First-principles data

* Sc3MgN (Cm): DFT-r2SCAN K0 74 GPa
* ordered BaAgSb0.5P0.5 (No. 187): r²SCAN+rVV10 K0 51 GPa